First-principles data

With DFT-LDA, we obtain for Pt2Hg3Se2Te3 (#12) an electronic density of states near the Fermi level (within about 0.2 eV) of 0.464 states/eV per atom. With PBEsol+SOC, we obtain for Ti4VSn3 (#139) an electronic density of states near the Fermi level (within about 0.2 eV) of 0.818 states/eV per atom, a highest spin moment of any atom of 0.502 μB and a largest orbital moment magnitude on any atom of 0.013 μB. Calculations on Hf4C2AsS (P-6m2) with MS-PBEl yield an electronic density of states near the Fermi level (within about 0.2 eV) of 0.314 states/eV per atom. Calculations on CoPdPt (#44) with DFT (PBEsol) yield an electronic density of states near the Fermi level (within about 0.2 eV) of 0.940 states/eV per atom, an average Fermi velocity of 3.486 10⁵ m/s, a spin polarisation in the vicinity of the Fermi level of -54.18 % and a highest spin moment of any atom of 1.971 μB. Calculations on ZrTaAu8 (#65) with WC yield an electronic density of states near the Fermi level (within about 0.2 eV) of 0.499 states/eV per atom. With vdW-DF-C09, we obtain for Zr2I4BrCl (#6) (pressure: 3 GPa) an electronic density of states near the Fermi level (within about 0.2 eV) of 0.395 states/eV per atom. Calculations on EuNi (Cmcm) with DFT (PBEsol) (remark: doubtful: the average over energy may be far from the value at the Fermi level itself, and can even change the other way) yield an electronic density of states near the Fermi level (within about 0.2 eV) of 3.817 states/eV per atom. With DFT (PBEsol), we obtain for Pt3SiGe4 (#6) an electronic density of states near the Fermi level (within about 0.2 eV) of 0.312 states/eV per atom, a Hill-averaged shear modulus GH of 39.85 GPa, a Hill-averaged Young's modulus of 108.5 GPa, an isotropic Poisson ratio (VRH) of 0.361, a longitudinal sound speed in the polycrystalline material of 4.142 km/s and a polycrystalline shear wave velocity of 1.931 km/s. With HSE06 hybrid DFT, we obtain for Mg7Sn (#187) (remark: doubtful) an electronic density of states near the Fermi level (within about 0.2 eV) of 0.283 states/eV per atom. With DFT-LDA, we obtain for IrGa2 (C2/m) an electronic density of states near the Fermi level (within about 0.2 eV) of 0.252 states/eV per atom. With HSE06 hybrid DFT, we obtain for U4Ir4TlIn (#83) an electronic density of states near the Fermi level (within about 0.2 eV) of 0.614 states/eV per atom, a spin polarisation in the vicinity of the Fermi level of 22.48 % and a highest spin moment of any atom of 1.886 μB. Calculations on A15 Nb3Si (uniaxial strain ε = +2.4% along [001]) with HSE06 hybrid DFT yield an electronic density of states near the Fermi level (within about 0.2 eV) of 0.730 states/eV per atom. Calculations on NdPd2Sn2 (I4/mmm) (-3% uniaxial strain along [100], other dimensions held) with HSEsol (remark: doubtful) yield an electronic density of states near the Fermi level (within about 0.2 eV) of 0.436 states/eV per atom and a spin polarisation in the vicinity of the Fermi level of -4.99 %. With r2SCAN meta-GGA, we obtain for TiPd3 (#59) (+3% (001) biaxial strain) (remark: doubtful: the average over energy may be far from the value at the Fermi level itself, and can even change the other way) an electronic density of states near the Fermi level (within about 0.2 eV) of 0.525 states/eV per atom. Calculations on CoCu5Pd3 (#44) (pressure: 10 GPa) with DFT (PBEsol) yield an electronic density of states near the Fermi level (within about 0.2 eV) of 0.923 states/eV per atom, a spin polarisation in the vicinity of the Fermi level of -65.28 % and a highest spin moment of any atom of 1.682 μB. With DFT (PBEsol), we obtain for NpRh2Ge2 (I4/mmm) (+1% biaxial strain in the (110) plane) an electronic density of states near the Fermi level (within about 0.2 eV) of 1.817 states/eV per atom, a spin polarisation in the vicinity of the Fermi level of 75.05 %, a highest spin moment of any atom of 3.651 μB, a strain energy per atom of 3.156 meV per atom and a mean in-plane stress σ∥ (positive = tensile) of 3.027 GPa. Calculations on Ta2AlC MAX phase (P63/mmc) (at 15 GPa) with WC yield an electronic density of states near the Fermi level (within about 0.2 eV) of 0.308 states/eV per atom. With r2SCAN meta-GGA, we obtain for LaCoSi2 (#63) an electronic density of states near the Fermi level (within about 0.2 eV) of 0.474 states/eV per atom, a spin polarisation in the vicinity of the Fermi level of 13.56 % and a highest spin moment of any atom of 0.821 μB. Calculations on WTiS2Se2 (#187) with r2SCAN+rVV10 (remark: doubtful: the average over energy may be far from the value at the Fermi level itself, and can even change the other way) yield an electronic density of states near the Fermi level (within about 0.2 eV) of 0.422 states/eV per atom. Calculations on Hf2ZrMoN2 (Amm2) (on the lattice of Hf2TiMoN2) with HSE06 hybrid DFT yield an electronic density of states near the Fermi level (within about 0.2 eV) of 0.303 states/eV per atom. Calculations on TaGe (#194) with r2SCAN meta-GGA yield an electronic density of states near the Fermi level (within about 0.2 eV) of 0.462 states/eV per atom, an average Fermi velocity of 6.032 10⁵ m/s and a structural energy difference relative to the P213 form of 208.1 meV per atom. With AM05, we obtain for Sr2TiIrO6 (#12) an electronic density of states near the Fermi level (within about 0.2 eV) of 0.432 states/eV per atom. With r2SCAN meta-GGA, we obtain for Li2NiIn (#216) an electronic density of states near the Fermi level (within about 0.2 eV) of 0.450 states/eV per atom, an average Fermi velocity of 7.052 10⁵ m/s, a Hill-averaged shear modulus GH of 30.10 GPa, a Hill-averaged Young's modulus of 77.62 GPa, an elastic constant C11 of 80.75 GPa and an elastic constant C12 of 51.77 GPa. With LAK, we obtain for LaMn2In2B (P4/mmm) (on the lattice of LaRu2In2B) an electronic density of states near the Fermi level (within about 0.2 eV) of 0.590 states/eV per atom, a spin polarisation in the vicinity of the Fermi level of -5.36 % and a highest spin moment of any atom of 3.388 μB. With r2SCAN meta-GGA, we obtain for SmCuO2 (R-3m) an electronic density of states near the Fermi level (within about 0.2 eV) of 1.225 states/eV per atom, an average Fermi velocity of 0.463 10⁵ m/s, a spin polarisation in the vicinity of the Fermi level of 100 % and a highest spin moment of any atom of 4.917 μB. Calculations on Ti3NbFe (#12) with r2SCAN meta-GGA yield an electronic density of states near the Fermi level (within about 0.2 eV) of 0.968 states/eV per atom. Calculations on Ni3Fe (#139) with optB86b-vdW (remark: doubtful: the average over energy may be far from the value at the Fermi level itself, and can even change the other way) yield an electronic density of states near the Fermi level (within about 0.2 eV) of 1.017 states/eV per atom. With optPBE-vdW, we obtain for Ni6ZnIn (P-6m2) (no spin) an electronic density of states near the Fermi level (within about 0.2 eV) of 1.619 states/eV per atom. With DFT-LDA, we obtain for TaFeRh6 (#123) an electronic density of states near the Fermi level (within about 0.2 eV) of 0.758 states/eV per atom, a spin polarisation in the vicinity of the Fermi level of 18.00 % and a highest spin moment of any atom of 2.847 μB. Calculations on Pt2Si3 (#194) (uniaxial strain ε = +0.5% along [11-20]) with OFR2 yield an electronic density of states near the Fermi level (within about 0.2 eV) of 0.286 states/eV per atom. Calculations on PtBiSe (#31) (shear strain of +0.75% between the [001] and [100] directions) with DFT (PBEsol) yield an electronic density of states near the Fermi level (within about 0.2 eV) of 0.534 states/eV per atom, a strain energy per atom of 0.103 meV per atom and a stress in shear of 0.179 GPa. Calculations on Nb2Pd (#129) with r2SCAN meta-GGA yield an electronic density of states near the Fermi level (within about 0.2 eV) of 0.805 states/eV per atom.